First-principles data

CdGa$_{4}$As$_{4}$Se (No. 160), Cd diffusion via vacancies, ion charge: 2, path: the easiest
functional: HSE06 on a learned potential's paths
migration barrier: 0.84 eV

Si, Ge$_\text{i}$ migration, neutral charge state
functional: RPA+ on r²SCAN's orbitals
remark: r2SCAN's gap at that k-point is only 0.49 eV in one structure, and the RPA is unsure at small gaps
migration barrier (in all three dimensions): 0.52 eV

CaIn$_{2}$S$_{4}$ (No. 66), Ca vacancy defect, growth conditions most conducive to defect formation
functional: r²SCAN with HSE06 band edges
formation energy with Fermi level at valence band top (charge 0): 2.00 eV
formation energy with Fermi level at valence band top (charge -2): 4.14 eV

W$_{6}$Fe$_{7}$(0001) slab (No. 166), terminated by 3 Fe over W
functional: r²SCAN
work function: 4.89 eV